Calculated properties

Q: What does PET-MAD-S 1.6 (machine-learned potential) give for Be2Zn2Te3S [Cm]?
A: The Hill shear modulus is 31.48 GPa, the VRH-averaged elastic modulus E is 79.44 GPa, the largest normal-mode wavenumber at the simulation cell's Brillouin-zone center is 486.6 cm⁻¹, the excess enthalpy over a mechanical mixture of R3m BeZnTe₂ and R3m BeZnS₂ is 83.89 meV/atom, the polycrystalline Poisson's ratio ν (Hill average) is 0.262 and the longitudinal sound velocity vl (polycrystalline) is 4.411 km/s.

Q: What does PET-OMat-S (machine-learned potential) give for Ga₂In₄SbP₅ [C2/m]?
A: The Hill shear modulus is 27.11 GPa, the VRH-averaged elastic modulus E is 71.30 GPa, the largest normal-mode wavenumber at the simulation cell's Brillouin-zone center is 232.2 cm⁻¹, the polycrystalline Poisson's ratio ν (Hill average) is 0.315, the longitudinal sound velocity vl (polycrystalline) is 4.176 km/s and the S-wave velocity of the polycrystalline material is 2.170 km/s.

Task: estimate the MACE-MPA-0 (machine-learned potential) result for WV₃Zr₂ [R3̄m].
Answer: Hill shear modulus 45.12 GPa, VRH-averaged elastic modulus E 121.6 GPa, C11 179.6 GPa, C12 92.05 GPa, C13 109.3 GPa and C33 237.4 GPa

Task: estimate the MACE-MPA-0 (machine-learned potential) result for AlGaAu₂Ba [P4/nmm].
Answer: Hill shear modulus 19.34 GPa, VRH-averaged elastic modulus E 52.20 GPa, C11 96.31 GPa, C12 31.01 GPa, C13 46.17 GPa and C33 80.93 GPa

Q: What does SevenNet-l3i5 (machine-learned potential) give for Pd4Ag3 [Immm]?
A: The Hill shear modulus is 42.70 GPa, the VRH-averaged elastic modulus E is 116.0 GPa, the polycrystalline Poisson's ratio ν (Hill average) is 0.358, the longitudinal sound velocity vl (polycrystalline) is 4.233 km/s, the S-wave velocity of the polycrystalline material is 1.988 km/s and the Debye temperature ΘD from the average sound velocity is 261.9 K.

Task: estimate the MACE-MPA-0 (machine-learned potential) result for ordered W₀.₅Mo₀.₅Ge₀.₅Si₁.₅ [Cmcm].
Answer: Hill shear modulus 171.9 GPa, VRH-averaged elastic modulus E 418.2 GPa, polycrystalline Poisson's ratio ν (Hill average) 0.217, longitudinal sound velocity vl (polycrystalline) 7.403 km/s, S-wave velocity of the polycrystalline material 4.452 km/s and Debye temperature ΘD from the average sound velocity 609.2 K

Task: estimate the PBEsol result for MgZnPbSnTe4 [P2/m].
Answer: Hill shear modulus 22.41 GPa, VRH-averaged elastic modulus E 58.53 GPa, polycrystalline Poisson's ratio ν (Hill average) 0.306, longitudinal sound velocity vl (polycrystalline) 3.426 km/s, S-wave velocity of the polycrystalline material 1.811 km/s and Debye temperature ΘD from the average sound velocity 198.2 K

Task: estimate the PBEsol result for HgCd3S4 [Amm2].
Answer: Hill shear modulus 17.02 GPa, VRH-averaged elastic modulus E 46.73 GPa, polycrystalline Poisson's ratio ν (Hill average) 0.373, longitudinal sound velocity vl (polycrystalline) 3.895 km/s, S-wave velocity of the polycrystalline material 1.754 km/s and Debye temperature ΘD from the average sound velocity 201.4 K

Task: estimate the PET-OMat-S (machine-learned potential) result for In₂TeS₄ [I4/m].
Answer: Hill shear modulus 10.53 GPa, VRH-averaged elastic modulus E 25.37 GPa, C11 38.16 GPa, C12 -10.08 GPa, C13 4.66 GPa and C33 67.85 GPa

Task: estimate the PET-OMat-S (machine-learned potential) result for InHf₄N [P2/m].
Answer: Hill shear modulus 61.36 GPa, VRH-averaged elastic modulus E 158.1 GPa and polycrystalline Poisson's ratio ν (Hill average) 0.288

Task: estimate the PET-OMat-S (machine-learned potential) result for Ag₂Pt₇Ni₅Ir₂ [I4̄2m].
Answer: Hill shear modulus 66.86 GPa, VRH-averaged elastic modulus E 180.4 GPa, largest normal-mode wavenumber at the simulation cell's Brillouin-zone center 212.1 cm⁻¹, excess enthalpy over a mechanical mixture of P4/mmm IrNi₆Ag and P4/mmm IrPt₆Ag -23.67 meV/atom, polycrystalline Poisson's ratio ν (Hill average) 0.349 and longitudinal sound velocity vl (polycrystalline) 4.197 km/s

Q: What does PET-OMAD-S (machine-learned potential) give for HfPdAgAl [F-43m]?
A: The Hill shear modulus is 27.98 GPa, the VRH-averaged elastic modulus E is 78.73 GPa, the C11 is 158.4 GPa, the C12 is 132.5 GPa, the C44 is 46.46 GPa and the polycrystalline Poisson's ratio ν (Hill average) is 0.407.

Task: estimate the PET-OMat-S (machine-learned potential) result for Cu₃Ba₄ [C2/m].
Answer: Hill shear modulus 8.09 GPa, VRH-averaged elastic modulus E 20.76 GPa, polycrystalline Poisson's ratio ν (Hill average) 0.283, longitudinal sound velocity vl (polycrystalline) 2.414 km/s, S-wave velocity of the polycrystalline material 1.328 km/s and Debye temperature ΘD from the average sound velocity 130.8 K

Task: estimate the PET-MAD-S 1.6 (machine-learned potential) result for Rh₂Mg₂Sr [P4/mbm].
Answer: Hill shear modulus 30.85 GPa, VRH-averaged elastic modulus E 80.92 GPa, C11 128.4 GPa, C12 50.30 GPa, C13 45.24 GPa and C33 108.8 GPa

Task: estimate the PET-MAD-S 1.6 (machine-learned potential) result for Hf2Ta4SiGe3 [Amm2].
Answer: Hill shear modulus 89.87 GPa, VRH-averaged elastic modulus E 227.0 GPa, largest normal-mode wavenumber at the simulation cell's Brillouin-zone center 371.9 cm⁻¹, excess enthalpy over a mechanical mixture of P4/mbm HfTa₂Si₂ and P4/mbm HfTa₂Ge₂ -2.061 meV/atom, polycrystalline Poisson's ratio ν (Hill average) 0.263 and longitudinal sound velocity vl (polycrystalline) 4.627 km/s

Task: estimate the PBEsol result for Hg₂MgTe₃ [Cc].
Answer: Hill shear modulus 12.96 GPa, VRH-averaged elastic modulus E 35.05 GPa, polycrystalline Poisson's ratio ν (Hill average) 0.352, longitudinal sound velocity vl (polycrystalline) 2.944 km/s and S-wave velocity of the polycrystalline material 1.405 km/s

Q: What does r2SCAN give for AlTlPo₂ [I4/mcm]?
A: The Hill shear modulus is 13.27 GPa, the VRH-averaged elastic modulus E is 33.69 GPa, the C11 is 33.64 GPa, the C12 is 18.38 GPa, the C13 is 15.21 GPa and the C33 is 58.59 GPa.

Q: What does SevenNet-0 (machine-learned potential) give for Cd₅OS₄ [I4̄m2]?
A: The Hill shear modulus is 15.12 GPa, the VRH-averaged elastic modulus E is 41.73 GPa, the C11 is 87.15 GPa, the C12 is 40.46 GPa, the C13 is 51.41 GPa and the C33 is 64.12 GPa.

Q: What does PET-MAD-S 1.6 (machine-learned potential) give for ZnPdTi₂ [I4/mmm]?
A: The Hill shear modulus is 41.40 GPa, the VRH-averaged elastic modulus E is 112.1 GPa, the C11 is 155.6 GPa, the C12 is 97.69 GPa, the C13 is 119.4 GPa and the C33 is 184.0 GPa.

Q: What does PBEsol give for ordered AlAs₀.₅Sb₀.₅ [I4̄2d]?
A: The Hill shear modulus is 33.62 GPa, the VRH-averaged elastic modulus E is 85.44 GPa, the C11 is 93.04 GPa and the C12 is 46.60 GPa.

Q: What does PET-MAD-S 1.6 (machine-learned potential) give for Na₂Ge₂BiSbTe₆ [Cm]?
A: The Hill shear modulus is 19.68 GPa, the VRH-averaged elastic modulus E is 49.00 GPa, the largest normal-mode wavenumber at the simulation cell's Brillouin-zone center is 166.6 cm⁻¹, the excess enthalpy over a mechanical mixture of P3m1 NaGeBiTe₃ and P3m1 NaGeSbTe₃ is 0.181 meV/atom, the polycrystalline Poisson's ratio ν (Hill average) is 0.245 and the longitudinal sound velocity vl (polycrystalline) is 3.163 km/s.

Task: estimate the SevenNet-0 (machine-learned potential) result for Mn₂Zn₂Sn₂AgCuSe₈ [C2].
Answer: Hill shear modulus 9.85 GPa, VRH-averaged elastic modulus E 27.54 GPa, largest normal-mode wavenumber at the simulation cell's Brillouin-zone center 194.6 cm⁻¹, excess enthalpy over a mechanical mixture of I4̄ CuSnZnMnSe₄ and I4̄ AgSnZnMnSe₄ 0.589 meV/atom, polycrystalline Poisson's ratio ν (Hill average) 0.398 and longitudinal sound velocity vl (polycrystalline) 3.393 km/s

Task: estimate the r2SCAN result for CsAgO [I4/mmm].
Answer: Hill shear modulus 9.23 GPa, VRH-averaged elastic modulus E 24.63 GPa, C11 40.94 GPa, C12 17.55 GPa, C13 14.90 GPa and C33 46.64 GPa

Task: estimate the PET-MAD-S 1.6 (machine-learned potential) result for TaRh2Zn [I4/mmm].
Answer: Hill shear modulus 123.7 GPa, VRH-averaged elastic modulus E 316.1 GPa, C11 367.5 GPa, C12 149.7 GPa, C13 167.6 GPa and C33 442.1 GPa

Q: What does PET-OMAD-S (machine-learned potential) give for In₅Tl₃Te₄ [P3m1]?
A: The Hill shear modulus is 12.56 GPa, the VRH-averaged elastic modulus E is 32.40 GPa, the largest normal-mode wavenumber at the simulation cell's Brillouin-zone center is 115.1 cm⁻¹, the excess enthalpy over a mechanical mixture of P3̄m1 In₂Te and P3̄m1 Tl₂Te is 6.672 meV/atom, the polycrystalline Poisson's ratio ν (Hill average) is 0.290 and the longitudinal sound velocity vl (polycrystalline) is 2.370 km/s.

Q: What does PET-OMat-S (machine-learned potential) give for In₂Co₃O₈ [C2/m]?
A: The Hill shear modulus is 64.90 GPa, the VRH-averaged elastic modulus E is 172.1 GPa, the polycrystalline Poisson's ratio ν (Hill average) is 0.326, the longitudinal sound velocity vl (polycrystalline) is 6.287 km/s, the S-wave velocity of the polycrystalline material is 3.196 km/s and the Debye temperature ΘD from the average sound velocity is 483.3 K.

Task: estimate the PET-OMat-S (machine-learned potential) result for PdTi₆Sb [Pm3̄].
Answer: Hill shear modulus 54.79 GPa, VRH-averaged elastic modulus E 143.2 GPa, C11 214.2 GPa, C12 78.42 GPa, C44 47.44 GPa and polycrystalline Poisson's ratio ν (Hill average) 0.307

Task: estimate the MACE-MPA-0 (machine-learned potential) result for In₅Ge [Cmmm].
Answer: Hill shear modulus 3.28 GPa, VRH-averaged elastic modulus E 9.54 GPa, polycrystalline Poisson's ratio ν (Hill average) 0.455, longitudinal sound velocity vl (polycrystalline) 2.405 km/s, S-wave velocity of the polycrystalline material 0.690 km/s and Debye temperature ΘD from the average sound velocity 79.07 K

Q: What does EAM (force field) give for CuNiTa [P6̄m2]?
A: The Hill shear modulus is 53.87 GPa, the VRH-averaged elastic modulus E is 143.9 GPa, the C11 is 208.2 GPa, the C12 is 100.4 GPa, the C13 is 98.71 GPa and the C33 is 319.8 GPa.

Q: What does MACE-MPA-0 (machine-learned potential) give for RhAuGeSeS₃ [C2/m]?
A: The Hill shear modulus is 30.00 GPa, the VRH-averaged elastic modulus E is 80.50 GPa, the largest normal-mode wavenumber at the simulation cell's Brillouin-zone center is 349.1 cm⁻¹, the excess enthalpy over a mechanical mixture of Imma AuRhGeS₄ and Imma AuRhGeSe₄ is 1.716 meV/atom, the polycrystalline Poisson's ratio ν (Hill average) is 0.342 and the longitudinal sound velocity vl (polycrystalline) is 4.371 km/s.

Task: estimate the PBEsol result for Cs2AgCl [Cmcm].
Answer: Hill shear modulus 5.40 GPa, VRH-averaged elastic modulus E 13.75 GPa, polycrystalline Poisson's ratio ν (Hill average) 0.273, longitudinal sound velocity vl (polycrystalline) 2.078 km/s, S-wave velocity of the polycrystalline material 1.161 km/s and Debye temperature ΘD from the average sound velocity 110.3 K

Q: What does EAM (force field) give for PdNi₃Pt₄Mg [Fmm2]?
A: The Hill shear modulus is 55.07 GPa, the VRH-averaged elastic modulus E is 150.7 GPa, the largest normal-mode wavenumber at the simulation cell's Brillouin-zone center is 414.9 cm⁻¹, the excess enthalpy over a mechanical mixture of I4/mmm MgPt₄Pd₄ and I4/mmm MgPt₄Ni₄ is 7.361 meV/atom, the polycrystalline Poisson's ratio ν (Hill average) is 0.369 and the longitudinal sound velocity vl (polycrystalline) is 4.309 km/s.